Calculated properties

r²SCAN run on GaGdO2 (space group P2_1) finished: volumetric mass density = 7.07 g/cc, decomposition energy ΔE_d (compound minus competing phases) = 65 meV per atom, cohesive energy of the solid = 5.86 eV/atom, density of states at the Fermi level = 0.04 per eV per atom
r²SCAN run on BaMg2P2 (space group P-3m1) finished: volumetric mass density = 3.28 g/cc, decomposition energy ΔE_d (compound minus competing phases) = -116 meV per atom, cohesive energy of the solid = 3.58 eV/atom
r²SCAN run on Mo3N4 (space group Cmc21) finished: volumetric mass density = 7.56 g/cc, cohesive energy of the solid = 5.67 eV/atom, density of states at the Fermi level = 0.04 per eV per atom
r²SCAN+rVV10 run on HfGeF8 (space group C2/c) finished: volumetric mass density = 5.61 g/cc, decomposition energy ΔE_d (compound minus competing phases) = 41 meV per atom, cohesive energy of the solid = 5.09 eV/atom
r²SCAN run on Pd2Ti4La (space group P4/nmm) finished: volumetric mass density = 6.77 g/cc, decomposition energy ΔE_d (compound minus competing phases) = 46 meV per atom, cohesive energy of the solid = 4.80 eV/atom, density of states at the Fermi level = 0.92 per eV per atom
r²SCAN+rVV10 run on PtGaTaTe5 (space group P21/m) finished: volumetric mass density = 8.17 g/cc, decomposition energy ΔE_d (compound minus competing phases) = 50 meV per atom, cohesive energy of the solid = 4.13 eV/atom, density of states at the Fermi level = 0.29 per eV per atom
r²SCAN run on In4YN5 (space group Pmn2_1) finished: volumetric mass density = 6.64 g/cc, decomposition energy ΔE_d (compound minus competing phases) = 33 meV per atom, cohesive energy of the solid = 4.20 eV/atom, density of states at the Fermi level = 0.01 per eV per atom
r²SCAN run on LaGa3O6 (space group P21/c) finished: volumetric mass density = 6.01 g/cc, decomposition energy ΔE_d (compound minus competing phases) = 3 meV per atom, cohesive energy of the solid = 5.47 eV/atom
r²SCAN+rVV10 run on Ag2SrF4 (space group I4/mcm) finished: volumetric mass density = 5.65 g/cc, cohesive energy of the solid = 4.11 eV/atom
r²SCAN run on Be27Fe6B4 (space group R-3m) finished: volumetric mass density = 3.58 g/cc, decomposition energy ΔE_d (compound minus competing phases) = 31 meV per atom, cohesive energy of the solid = 4.30 eV/atom, density of states at the Fermi level = 0.19 per eV per atom
r²SCAN run on Sn2Sr5Ge (space group I4/m) finished: volumetric mass density = 4.37 g/cc, decomposition energy ΔE_d (compound minus competing phases) = 62 meV per atom, cohesive energy of the solid = 3.11 eV/atom, density of states at the Fermi level = 0.50 per eV per atom
r²SCAN run on Hf3Ni3Bi4 (space group I-43d) finished: volumetric mass density = 12.95 g/cc, decomposition energy ΔE_d (compound minus competing phases) = 118 meV per atom, cohesive energy of the solid = 4.47 eV/atom